Simulation summary

Calculations on CsMnFeCl6 (space group P312, No. 149) with r2SCAN+U+rVV10 yield an electrons per atom (filled shells, Cl 3p) of 5.6 and a band centre from the valence band top (filled shells, Cl 3p) of -2.30 eV.
Calculations on Ba2Zn4Ga3Al (space group P-4m2) with DFT-r2SCAN yield an interband ε2 (3 eV) of 14 and an interband ε2 (5 eV) of 5.4.
With DFT-r2SCAN, we obtain for Zn2AsCl (space group I-42d, No. 122) a hole mass (in the ab plane) of 2.4 m_e and a hole mass (along c) of 1.4 m_e.
With DFT-HSE06, we obtain for CeErTe3 (space group Cmcm, No. 63) (remark: 4f levels left out) a computed band gap of 0.48 eV.